First-principles data

r2SCAN meta-GGA predicts that the Re-Ir compound ReIr4 in I4/m has an elastic constant C33 of 636.3 GPa, an elastic constant C44 of 285.2 GPa, a Poisson's ratio (Hill average) of 0.241, a longitudinal speed of sound in a polycrystal of 5.595 km/s, a transverse speed of sound in a polycrystal of 3.266 km/s and an elastic Debye temperature of 444.7 K.